Calculated properties

- Mg diffusion along the (11-21)[1-100] symmetric tilt grain boundary in hcp Ru: RPBE (remark: the same calculation in r2SCAN missed its lab check) vacancy-mediated migration barrier of substitutional Mg on Ru sites along [1-100], as an Mg–vacancy pair 1.50 eV, vacancy-mediated migration barrier of substitutional Mg on Ru sites along [11-2-6], as an Mg–vacancy pair 1.50 eV